W2RuNi2Si4 (P3m1, No. 156), (11-20) surface plane, 7.8 Å film by HISS -> near-Fermi-level density of states (DOS, window half-width ≈ 0.2 eV) 0.203 states/eV per atom